Simulation summary

amorphous multicomponent oxide with In, Ga and Zn cations in a mole ratio of 2:2:1, In atom (bonded to 6 O at 2.09 to 2.38 Å), quenched structure 4, no defects by r2SCAN meta-GGA (remark: such values missed their lab check, which had only other elements; a learned potential made the glass) -> quadrupole coupling C_Q of ¹¹⁵In -191 MHz, field-gradient asymmetry η 0.33
Zn-Nb co-doped wurtzite GaN with 4.17% Zn and 2.08% Nb on the cation sites, fully relaxed Ga45Zn2NbN48 supercell, one special quasi-random structure by r²SCAN+rVV10 (remark: not checked against measurements) -> static permittivity perpendicular to c (at fixed strain) 9.96, static permittivity along c (at fixed strain) 11.17
MoO2Br2(ads) on Mo3Si(110) with Si termination by RPBE//rev-vdW-DF2 (remark: the same calculation in rev-vdW-DF2 missed its lab check) -> adsorption energy (negative if bound) -1.33 eV, formation energy (against Mo(s), HBr(g), H2O(g) and H2(g)) -2.21 eV
clean (111) surface of iridium, surface Ir atom (bonded to 9 Ir, and to F of the adsorbate; level with the adsorbate-free surface's top heavy atom; one of 3 alike) beside reacted SF6 (split into F3S (on Ir) and 3 × F (on Ir)), θ = 0.98 nm⁻² by PBEsol ΔSCF on r²SCAN+rVV10 geometries (remark: its lab check passed, but had no case like this; other products may be lower) -> core-level Ir 4f7/2 binding energy (from the Fermi level, calibrated to one measured line) 60.89 eV, core-level Ir 4f7/2 binding-energy shift (relative to the substrate's own line) 0.08 eV